Relaxed structures from a DFT study of an O vacancy near the interface of nitrided SiO2 on Si(001)

They can include metastable forms and reference structures, such as a clean host or a free molecule. Learned potentials proposed many of the starting structures, and made any amorphous part.

A periodic cell (H5N9O78Si169, charge -2), relaxed in r2SCAN:
261
Lattice="12.1738 0 0 0 12.1738 0 0.1774 0.0424 29.7856" pbc="T T T"
O 0.738 5.771 0.132
O 4.859 9.851 0.157
O 7.213 2.591 0.3
Si 10.689 11.729 0.328
Si 1.607 0.295 0.368
Si 8.76 3.053 0.556
O 1.281 3.406 0.632
Si 4.027 5.382 0.555
Si 10.764 7.882 0.589
Si 6.356 10.369 0.606
Si 5.78 1.918 0.673
Si 8.484 6.997 0.718
Si 3.412 9.283 0.716
Si 0.066 6.343 1.563
Si 9.789 1.264 1.732
Si 1.406 2.212 1.75
Si 10.938 9.879 1.798
Si 4.853 3.667 1.908
Si 8.607 4.968 1.882
Si 3.751 7.295 1.871
Si 7.344 8.645 1.895
Si 6.102 0.037 2.002
Si 2.416 10.939 1.962
Si 11.64 1.843 3.103
Si 10.555 5.443 3.09
Si 1.835 6.756 3.123
Si 8.025 0.617 3.219
Si 6.738 4.325 3.202
Si 5.554 7.919 3.24
Si 9.164 9.285 3.239
Si 0.591 10.303 3.241
Si 3.074 2.971 3.252
Si 4.238 11.642 3.3
Si 9.854 7.33 4.446
Si 0.034 0.025 4.531
Si 7.378 2.474 4.538
Si 11.052 3.652 4.524
Si 2.427 4.885 4.489
Si 6.146 6.108 4.604
Si 1.248 8.508 4.586
Si 4.896 9.759 4.571
Si 3.697 1.246 4.689
Si 8.578 11.025 4.66
Si 9.207 3.08 5.895
Si 0.659 4.277 5.917
Si 4.269 5.486 5.887
Si 8.026 6.725 5.872
Si 11.6 7.915 5.921
Si 3.085 9.131 5.93
Si 6.723 10.376 5.943
Si 1.836 0.617 5.956
Si 5.571 1.859 5.953
Si 10.429 11.61 5.963
Si 6.138 0.02 7.309
Si 9.806 1.267 7.29
Si 1.262 2.466 7.295
Si 4.916 3.687 7.285
Si 8.602 4.911 7.264
Si 0.045 6.1 7.286
Si 3.691 7.299 7.283
Si 7.374 8.532 7.264
Si 11.018 9.748 7.29
Si 2.471 10.952 7.292
Si 7.983 0.627 8.637
Si 6.755 4.315 8.625
Si 5.536 7.909 8.628
Si 9.185 9.146 8.645
Si 4.301 11.57 8.648
Si 11.622 1.866 8.663
Si 3.091 3.063 8.655
Si 10.405 5.514 8.656
Si 1.871 6.702 8.659
Si 0.669 10.327 8.664
Si 3.684 1.221 9.996
Si 7.371 2.468 9.96
Si 11.035 3.703 10.013
Si 2.509 4.895 10.038
Si 6.149 6.117 10.033
Si 9.791 7.332 10.036
Si 1.266 8.508 10.049
Si 4.9 9.727 10.001
Si 8.573 10.969 10
Si 0.061 12.177 9.983
Si 5.535 1.849 11.292
Si 9.197 3.087 11.323
Si 6.736 10.336 11.338
Si 10.421 11.558 11.336
Si 1.871 0.579 11.371
Si 0.682 4.289 11.397
Si 4.328 5.532 11.423
Si 7.97 6.723 11.409
Si 11.611 7.915 11.422
Si 3.089 9.112 11.414
Si 9.836 1.249 12.626
Si 6.074 12.178 12.627
Si 1.315 2.427 12.704
Si 4.987 3.656 12.687
Si 8.589 4.865 12.741
Si 0.083 6.097 12.798
Si 7.315 8.543 12.767
Si 11.012 9.771 12.762
Si 2.428 10.927 12.776
Si 3.714 7.344 12.854
Si 7.952 0.653 13.854
Si 11.655 1.804 14.04
Si 3.171 3.044 14.016
Si 6.773 4.27 14.111
Si 10.419 5.42 14.123
Si 9.163 9.171 14.083
Si 4.289 11.539 14.059
Si 1.872 6.708 14.22
Si 5.549 7.965 14.242
Si 0.62 10.307 14.227
Si 8.513 11.109 15.295
Si 3.768 1.226 15.375
Si 7.397 2.365 15.354
Si 2.671 4.836 15.423
Si 9.767 7.286 15.381
Si 12.203 0.032 15.524
Si 11.074 3.574 15.484
Si 6.029 5.996 15.525
Si 4.886 9.844 15.586
Si 1.288 8.516 15.666
Si 5.755 1.274 16.624
Si 9.373 2.413 16.642
Si 1.882 0.913 16.734
Si 0.947 3.875 16.677
Si 7.861 6.93 16.676
Si 6.584 11.192 16.661
Si 10.113 12.171 16.665
Si 11.407 8.07 16.85
Si 4.554 4.706 16.865
Si 3.281 8.695 16.913
H 10.826 9.441 16.928
O 7.177 8.44 17.022
O 1.386 2.394 17.273
H 5.614 1.74 18.025
O 0.73 4.87 17.961
O 2.337 12.176 18.026
O 9.025 3.204 18.092
O 4.13 5.639 18.204
N 9.965 11.345 18.229
N 7.186 10.779 18.334
O 0.433 10.486 18.384
Si 7.035 9.077 18.519
N 3.046 9.508 18.53
Si 1.979 10.805 18.817
Si 8.425 6.67 18.956
Si 8.465 11.648 19.068
Si 11.195 7.472 19.197
O 5.606 8.723 19.164
Si 11.207 10.587 19.184
O 8.195 1.081 19.292
O 8.176 8.265 19.37
Si 8.375 2.687 19.482
Si 0.855 5.24 19.522
O 7.17 5.837 19.532
N 9.96 6.196 19.641
O 0.426 6.804 19.71
Si 4.094 8.808 19.706
Si 3.789 5.74 19.756
O 6.903 3.28 19.879
N 10.973 9.024 20.034
O 2.349 5.042 20.097
O 3.696 7.304 20.187
O 11.902 4.357 20.301
O 1.941 11.084 20.424
O 11.328 11.709 20.381
Si 6.532 4.737 20.503
O 4.94 4.955 20.62
O 8.748 11.138 20.596
Si 10.372 4.802 20.666
N 9.396 3.294 20.776
O 4.093 9.763 21.038
Si 10.071 11.668 21.399
Si 2.897 10.66 21.646
Si 10.74 9.018 21.757
O 7.312 4.977 21.92
O 9.799 0.883 22.093
O 10.469 5.34 22.227
O 9.438 8.183 22.236
Si 9.308 2.4 22.282
O 3.401 12.042 22.329
O 10.474 10.494 22.415
O 12.04 8.482 22.576
O 2.153 9.775 22.774
O 7.849 2.25 23.033
O 5.817 0.553 23.08
O 10.382 3.003 23.323
Si 7.038 5.644 23.357
Si 10.979 4.488 23.506
O 5.44 5.536 23.467
O 7.43 7.209 23.523
Si 4.278 0.379 23.561
O 0.416 4.446 23.6
Si 0.941 9.131 23.595
Si 8.741 8.161 23.702
Si 6.978 1.25 23.976
O 2.892 5.252 24.007
O 3.846 1.833 24.169
O 8.38 9.643 24.296
O 7.779 4.781 24.519
O 7.885 0.07 24.564
Si 4.366 5.454 24.635
O 1.436 7.934 24.571
O 0.343 10.271 24.568
Si 1.56 4.656 24.706
H 9.645 7.527 24.656
O 4.143 11.45 24.746
O 10.366 5.033 24.899
Si 8.712 10.994 25.139
O 10.266 11.458 25.085
O 6.186 1.986 25.237
Si 4.634 2.497 25.448
O 1.865 3.314 25.549
O 4.662 4.12 25.514
O 4.507 6.823 25.487
Si 8.964 4.644 25.618
Si 11.642 10.927 25.735
O 1.085 5.676 25.845
Si 0.894 7.252 25.931
O 5.35 9.422 25.876
Si 4.348 10.685 26.135
O 9.038 3.15 26.244
O 11.497 7.471 26.201
Si 5.257 7.893 26.446
O 0.337 12.068 26.477
O 2.97 10.031 26.707
O 8.344 10.764 26.699
O 8.7 5.661 26.828
O 6.733 7.386 26.785
N 3.77 2.071 26.903
O 11.245 9.901 26.916
Si 2.28 2.95 27.072
O 1.692 7.801 27.212
O 9.211 8.203 27.246
Si 10.808 8.414 27.313
O 4.848 11.767 27.251
O 10.789 1.506 27.472
Si 8.14 7.018 27.471
Si 9.381 2.276 27.574
O 1.147 2.029 27.725
O 4.291 7.984 27.748
Si 2.859 8.761 27.72
Si 12.233 0.855 27.755
N 8.221 1.054 27.833
H 7.256 1.35 27.757
Si 4.202 0.865 28.049
O 2.322 4.261 28.047
Si 8.43 11.554 28.111
O 9.521 3.32 28.825
O 11.344 8.081 28.786
O 9.852 11.342 28.886
O 2.936 0.426 28.964
O 5.339 1.492 29.012
O 7.929 6.792 29.043
O 7.286 10.86 29.019
H 5.101 5.62 29.17
O 2.552 9.199 29.23
N 0.204 0.115 29.335
Si 2.083 4.704 29.609

A periodic cell (H5N9O78Si169, charge +2), relaxed in r2SCAN:
261
Lattice="12.1738 0 0 0 12.1738 0 0.1774 0.0424 29.7856" pbc="T T T"
O 0.749 5.754 0.135
O 4.865 9.839 0.179
Si 1.617 0.272 0.341
O 7.222 2.569 0.327
Si 10.701 11.72 0.309
Si 8.768 3.041 0.539
Si 4.035 5.375 0.533
Si 5.781 1.9 0.647
O 1.299 3.391 0.633
Si 10.773 7.881 0.571
Si 6.364 10.36 0.591
Si 8.488 6.995 0.701
Si 3.411 9.272 0.702
Si 0.079 6.339 1.548
Si 9.801 1.254 1.74
Si 1.417 2.2 1.745
Si 10.937 9.873 1.809
Si 4.86 3.665 1.902
Si 8.611 4.963 1.883
Si 3.755 7.278 1.875
Si 7.349 8.635 1.906
Si 6.102 0.027 2.011
Si 2.417 10.931 1.967
Si 11.649 1.834 3.098
Si 10.559 5.44 3.082
Si 1.835 6.755 3.12
Si 8.029 0.61 3.207
Si 3.09 2.962 3.245
Si 6.744 4.316 3.189
Si 5.553 7.914 3.236
Si 9.163 9.281 3.242
Si 0.589 10.304 3.239
Si 4.238 11.631 3.297
Si 0.032 0.024 4.546
Si 7.379 2.471 4.544
Si 11.061 3.649 4.524
Si 2.434 4.882 4.492
Si 9.858 7.318 4.457
Si 6.152 6.099 4.604
Si 1.252 8.502 4.592
Si 4.899 9.749 4.583
Si 3.698 1.243 4.696
Si 8.574 11.023 4.668
Si 9.215 3.074 5.889
Si 0.666 4.273 5.914
Si 4.274 5.485 5.882
Si 8.024 6.714 5.875
Si 11.601 7.919 5.926
Si 3.081 9.131 5.935
Si 6.721 10.378 5.946
Si 1.836 0.617 5.961
Si 5.576 1.85 5.952
Si 10.424 11.605 5.966
Si 6.139 0.019 7.325
Si 9.802 1.265 7.3
Si 1.259 2.465 7.31
Si 4.916 3.683 7.286
Si 8.604 4.898 7.275
Si 0.051 6.097 7.288
Si 3.693 7.296 7.291
Si 7.375 8.527 7.266
Si 11.016 9.749 7.306
Si 2.469 10.954 7.303
Si 6.751 4.302 8.629
Si 5.538 7.911 8.626
Si 9.179 9.144 8.647
Si 7.985 0.628 8.651
Si 11.614 1.863 8.671
Si 3.094 3.067 8.656
Si 10.409 5.509 8.655
Si 1.869 6.703 8.658
Si 0.667 10.34 8.674
Si 4.299 11.578 8.654
Si 0.063 0.015 10.008
Si 3.682 1.227 10.009
Si 7.359 2.46 9.986
Si 11.018 3.696 10.022
Si 2.506 4.896 10.035
Si 6.154 6.114 10.028
Si 9.784 7.327 10.029
Si 1.256 8.511 10.045
Si 4.9 9.732 9.999
Si 8.583 10.968 10.011
Si 5.522 1.848 11.328
Si 9.175 3.096 11.348
Si 6.737 10.349 11.333
Si 1.878 0.611 11.396
Si 0.675 4.275 11.385
Si 4.323 5.54 11.407
Si 7.973 6.708 11.406
Si 11.591 7.931 11.408
Si 3.081 9.126 11.395
Si 10.43 11.561 11.36
Si 9.831 1.254 12.635
Si 1.322 2.458 12.747
Si 4.981 3.683 12.696
Si 12.193 6.082 12.737
Si 7.355 8.556 12.73
Si 6.072 12.165 12.659
Si 8.559 4.868 12.784
Si 3.706 7.356 12.82
Si 11.01 9.764 12.79
Si 2.421 10.93 12.765
Si 7.953 0.665 13.874
Si 11.652 1.804 14.055
Si 3.198 3.093 14.073
Si 10.41 5.405 14.136
Si 1.801 6.716 14.108
Si 9.159 9.174 14.108
Si 4.264 11.527 14.07
Si 6.722 4.279 14.171
Si 5.575 8.001 14.16
Si 0.639 10.319 14.233
Si 8.506 11.118 15.317
Si 3.771 1.224 15.377
Si 7.398 2.365 15.38
Si 2.549 4.923 15.411
Si 9.784 7.275 15.381
Si 12.185 0.029 15.532
Si 11.064 3.559 15.5
Si 6.091 6.123 15.521
Si 1.223 8.454 15.617
Si 4.942 9.822 15.584
Si 5.755 1.262 16.648
Si 1.886 0.875 16.732
Si 9.375 2.407 16.682
Si 0.918 3.853 16.734
Si 7.915 6.971 16.727
Si 6.601 11.193 16.724
Si 10.112 12.155 16.701
Si 4.043 6.218 16.752
Si 3.261 8.639 16.841
Si 11.39 8.042 16.883
H 10.828 9.421 16.904
O 7.261 8.495 17.024
O 1.43 2.374 17.267
O 2.371 12.049 17.942
H 5.562 1.83 18.008
O 0.743 4.846 18.004
O 9.033 3.205 18.111
O 4.139 5.533 18.238
N 9.962 11.31 18.237
O 0.423 10.427 18.354
N 7.176 10.781 18.382
Si 7.045 9.075 18.543
N 3.021 9.352 18.462
Si 1.976 10.702 18.775
Si 8.417 6.663 19.022
O 5.571 8.656 19.035
Si 8.48 11.643 19.109
Si 11.193 7.448 19.243
Si 11.214 10.553 19.201
O 8.208 1.074 19.274
O 8.145 8.255 19.425
Si 8.389 2.676 19.511
O 7.15 5.81 19.524
Si 0.846 5.211 19.577
N 9.956 6.183 19.668
O 0.433 6.782 19.724
Si 4.103 8.751 19.693
Si 3.789 5.68 19.816
O 6.907 3.259 19.871
N 10.975 9.001 20.045
O 2.347 5.001 20.126
O 3.713 7.255 20.18
O 11.887 4.332 20.325
O 1.983 10.995 20.365
O 11.355 11.687 20.373
Si 6.545 4.704 20.526
O 4.946 4.896 20.63
O 8.777 11.137 20.622
Si 10.361 4.781 20.71
N 9.396 3.28 20.797
O 4.126 9.738 20.977
Si 10.113 11.662 21.422
Si 2.924 10.621 21.627
Si 10.758 8.999 21.787
O 7.329 4.969 21.921
O 9.852 0.885 22.092
O 9.451 8.17 22.244
Si 9.316 2.382 22.313
O 10.463 5.334 22.251
O 3.418 12.007 22.289
O 10.514 10.482 22.424
O 12.069 8.457 22.572
O 2.185 9.722 22.737
O 7.847 2.214 23.02
O 5.82 0.515 23.07
O 10.373 3.003 23.35
Si 7.043 5.632 23.367
Si 4.277 0.352 23.542
Si 10.982 4.484 23.536
O 5.445 5.52 23.457
O 7.433 7.198 23.513
O 0.417 4.441 23.597
Si 0.971 9.11 23.594
Si 8.745 8.142 23.711
Si 6.974 1.215 23.971
O 2.899 5.23 23.991
O 3.846 1.807 24.145
O 8.395 9.627 24.291
O 7.789 4.768 24.52
O 0.374 10.271 24.541
O 7.897 0.051 24.561
Si 4.37 5.432 24.628
O 1.457 7.924 24.581
Si 1.57 4.639 24.699
H 9.645 7.5 24.664
O 4.12 11.424 24.724
O 10.374 5.034 24.925
Si 8.727 10.977 25.134
O 10.281 11.442 25.074
O 6.185 1.952 25.229
Si 4.633 2.472 25.426
O 1.864 3.29 25.538
O 4.665 4.093 25.498
O 4.512 6.793 25.492
Si 8.966 4.635 25.628
Si 11.663 10.912 25.712
O 1.107 5.656 25.845
Si 0.909 7.229 25.936
O 5.341 9.401 25.854
Si 4.341 10.663 26.113
O 9.043 3.134 26.24
O 11.509 7.444 26.204
Si 5.258 7.877 26.437
O 0.352 12.054 26.466
O 2.965 10.019 26.704
O 8.358 10.744 26.695
O 8.69 5.639 26.847
O 6.74 7.387 26.782
N 3.772 2.047 26.888
O 11.264 9.885 26.894
Si 2.286 2.929 27.057
O 1.696 7.777 27.226
O 4.854 11.744 27.233
O 9.225 8.186 27.255
Si 10.822 8.402 27.298
O 10.799 1.49 27.485
Si 8.141 7.01 27.464
H 7.271 1.317 27.626
Si 9.39 2.26 27.56
Si 12.246 0.842 27.735
O 1.163 2.011 27.737
O 4.3 7.978 27.749
Si 2.863 8.746 27.71
N 8.226 1.042 27.822
Si 4.207 0.842 28.022
O 2.333 4.241 28.039
Si 8.436 11.544 28.095
O 9.529 3.302 28.821
O 11.359 8.098 28.786
O 9.851 11.338 28.892
O 2.953 0.397 28.962
O 5.338 1.47 29.005
O 7.922 6.795 29.046
O 7.295 10.85 29.019
H 5.133 5.628 29.172
O 2.557 9.189 29.229
N 0.214 0.097 29.333
Si 2.09 4.686 29.589

A periodic cell (H5N9O78Si169, net moment 2 μB), relaxed in r2SCAN:
261
Lattice="12.1738 0 0 0 12.1738 0 0.1774 0.0424 29.7856" pbc="T T T"
O 0.743 5.776 0.132
O 4.862 9.849 0.162
O 7.217 2.59 0.308
Si 10.693 11.726 0.326
Si 1.607 0.295 0.364
Si 8.765 3.053 0.551
O 1.285 3.417 0.646
Si 4.032 5.383 0.552
Si 10.766 7.882 0.585
Si 6.36 10.369 0.604
Si 5.783 1.916 0.672
Si 8.485 6.997 0.715
Si 3.415 9.282 0.717
Si 0.07 6.344 1.559
Si 9.793 1.262 1.729
Si 1.41 2.211 1.748
Si 10.942 9.876 1.8
Si 4.855 3.666 1.905
Si 8.61 4.967 1.879
Si 3.755 7.293 1.871
Si 7.348 8.644 1.895
Si 6.105 0.036 2.002
Si 2.418 10.939 1.961
Si 11.643 1.838 3.1
Si 10.558 5.439 3.088
Si 1.839 6.753 3.122
Si 8.03 0.615 3.215
Si 6.741 4.322 3.197
Si 5.559 7.916 3.238
Si 9.167 9.281 3.239
Si 0.595 10.299 3.239
Si 3.081 2.966 3.251
Si 4.242 11.638 3.298
Si 9.857 7.324 4.443
Si 0.037 0.021 4.527
Si 7.381 2.472 4.532
Si 11.055 3.646 4.52
Si 2.431 4.88 4.485
Si 6.149 6.104 4.599
Si 1.253 8.503 4.583
Si 4.901 9.755 4.567
Si 3.704 1.241 4.688
Si 8.582 11.023 4.656
Si 5.578 1.853 5.949
Si 9.21 3.073 5.891
Si 0.663 4.271 5.911
Si 4.273 5.481 5.88
Si 8.028 6.717 5.868
Si 11.604 7.91 5.916
Si 3.09 9.126 5.925
Si 6.728 10.372 5.938
Si 1.84 0.611 5.951
Si 10.433 11.605 5.958
Si 6.146 0.014 7.306
Si 9.809 1.26 7.286
Si 1.265 2.46 7.288
Si 4.92 3.682 7.277
Si 8.605 4.903 7.261
Si 0.049 6.094 7.278
Si 3.694 7.294 7.276
Si 7.379 8.526 7.257
Si 11.022 9.743 7.284
Si 2.476 10.947 7.285
Si 7.99 0.615 8.638
Si 3.097 3.057 8.645
Si 6.758 4.304 8.62
Si 10.411 5.507 8.649
Si 1.874 6.696 8.649
Si 5.541 7.904 8.617
Si 9.19 9.139 8.639
Si 4.305 11.567 8.639
Si 11.626 1.858 8.654
Si 0.673 10.322 8.655
Si 3.687 1.216 9.987
Si 7.374 2.456 9.958
Si 11.038 3.695 10.001
Si 2.511 4.889 10.025
Si 6.156 6.112 10.02
Si 9.798 7.325 10.026
Si 1.266 8.501 10.037
Si 4.906 9.722 9.988
Si 8.583 10.956 10.002
Si 0.064 12.17 9.973
Si 5.534 1.839 11.29
Si 9.204 3.077 11.314
Si 6.734 10.331 11.334
Si 10.432 11.552 11.336
Si 1.873 0.576 11.357
Si 0.687 4.275 11.383
Si 4.333 5.524 11.403
Si 7.976 6.713 11.396
Si 11.615 7.913 11.416
Si 3.091 9.111 11.395
Si 9.841 1.243 12.62
Si 6.082 12.171 12.632
Si 1.304 2.414 12.694
Si 4.989 3.655 12.675
Si 8.603 4.86 12.726
Si 12.244 6.079 12.777
Si 3.72 7.34 12.827
Si 7.34 8.54 12.753
Si 11.014 9.763 12.767
Si 2.427 10.92 12.757
Si 7.959 0.651 13.851
Si 11.65 1.793 14.039
Si 3.177 3.013 13.99
Si 4.274 11.542 14.045
Si 6.79 4.243 14.087
Si 10.422 5.41 14.12
Si 9.165 9.178 14.092
Si 1.869 6.711 14.177
Si 5.557 7.965 14.208
Si 0.629 10.323 14.219
Si 8.523 11.122 15.304
Si 3.75 1.212 15.384
Si 7.409 2.357 15.354
Si 2.551 4.789 15.363
Si 9.795 7.289 15.367
Si 12.19 0.031 15.539
Si 11.044 3.556 15.48
Si 6.167 6.028 15.482
Si 1.228 8.483 15.642
Si 4.966 9.861 15.565
Si 5.751 1.284 16.62
Si 9.364 2.407 16.669
Si 0.878 3.859 16.698
Si 4.431 5.065 16.709
Si 7.933 6.968 16.711
Si 6.612 11.22 16.697
Si 10.108 12.17 16.693
Si 1.86 0.915 16.751
Si 3.191 8.977 16.836
Si 11.385 8.072 16.882
H 10.827 9.453 16.911
O 7.223 8.47 17.02
O 1.378 2.402 17.291
O 0.706 4.894 17.947
H 5.583 1.82 17.997
O 2.319 12.184 18.044
O 9.015 3.211 18.103
O 4.098 5.747 18.163
N 9.946 11.338 18.244
O 0.408 10.492 18.396
N 7.171 10.792 18.36
Si 7.026 9.088 18.524
N 3.018 9.535 18.504
Si 1.937 10.83 18.852
Si 8.423 6.686 18.997
O 5.556 8.71 19.058
Si 8.458 11.66 19.101
Si 11.181 7.484 19.234
Si 11.185 10.589 19.214
O 8.182 1.091 19.291
O 8.13 8.273 19.411
Si 8.369 2.696 19.502
Si 0.831 5.247 19.517
O 7.156 5.826 19.488
Si 3.767 5.776 19.747
N 9.951 6.21 19.667
O 0.422 6.814 19.708
Si 4.082 8.834 19.689
O 6.888 3.286 19.871
O 2.345 5.047 20.044
N 10.957 9.03 20.054
O 3.659 7.337 20.162
O 11.887 4.359 20.286
O 11.315 11.718 20.394
Si 6.527 4.746 20.496
O 1.926 11.068 20.45
O 4.928 4.976 20.552
O 8.742 11.145 20.618
Si 10.363 4.801 20.693
N 9.382 3.304 20.79
O 4.104 9.797 20.997
Si 10.065 11.677 21.429
Si 2.907 10.665 21.67
Si 10.742 9.023 21.793
O 7.298 5.012 21.899
O 9.794 0.9 22.097
O 10.48 5.343 22.239
Si 9.295 2.409 22.308
O 9.449 8.178 22.261
O 3.407 12.05 22.328
O 10.473 10.502 22.434
O 12.066 8.5 22.57
O 2.193 9.745 22.779
O 7.831 2.259 23.034
O 5.816 0.547 23.091
O 10.375 3.012 23.334
Si 7.029 5.654 23.358
Si 10.985 4.492 23.528
O 5.433 5.522 23.455
O 7.411 7.223 23.509
Si 4.277 0.385 23.576
O 0.419 4.444 23.603
Si 0.962 9.133 23.611
Si 8.726 8.163 23.722
Si 6.973 1.25 23.99
O 2.893 5.248 24.007
O 3.848 1.841 24.172
O 8.379 9.652 24.295
O 7.792 4.789 24.498
O 7.902 0.08 24.559
Si 4.366 5.453 24.637
O 1.437 7.932 24.582
O 0.363 10.29 24.556
Si 1.565 4.652 24.714
H 9.613 7.514 24.681
O 4.123 11.449 24.747
O 10.369 5.041 24.913
Si 8.72 11.001 25.144
O 10.275 11.455 25.078
O 6.185 1.984 25.247
Si 4.633 2.502 25.458
O 4.667 4.124 25.519
O 4.517 6.827 25.475
O 1.868 3.31 25.553
Si 8.96 4.648 25.622
Si 11.653 10.931 25.733
O 1.086 5.672 25.849
Si 0.891 7.246 25.943
O 5.342 9.426 25.87
Si 4.338 10.685 26.138
O 9.033 3.152 26.24
O 11.493 7.465 26.202
Si 5.255 7.898 26.444
O 0.343 12.072 26.478
O 2.961 10.03 26.711
O 8.351 10.768 26.7
O 8.683 5.664 26.827
O 6.734 7.399 26.783
N 3.771 2.072 26.909
O 11.256 9.897 26.904
Si 2.28 2.949 27.079
O 1.686 7.797 27.223
O 9.212 8.206 27.248
O 4.846 11.767 27.249
Si 10.809 8.415 27.311
O 10.789 1.507 27.469
Si 8.135 7.025 27.472
Si 9.382 2.278 27.571
O 1.148 2.031 27.736
O 4.287 7.981 27.744
Si 2.855 8.759 27.724
Si 12.233 0.857 27.756
N 8.223 1.056 27.837
H 7.257 1.35 27.765
Si 4.204 0.864 28.051
O 2.324 4.262 28.051
Si 8.434 11.557 28.113
O 9.523 3.324 28.822
O 11.346 8.09 28.788
O 9.855 11.339 28.887
O 2.94 0.424 28.968
O 5.343 1.488 29.014
O 7.926 6.797 29.045
O 7.289 10.861 29.02
H 5.112 5.624 29.173
O 2.554 9.196 29.236
N 0.205 0.114 29.337
Si 2.087 4.707 29.61
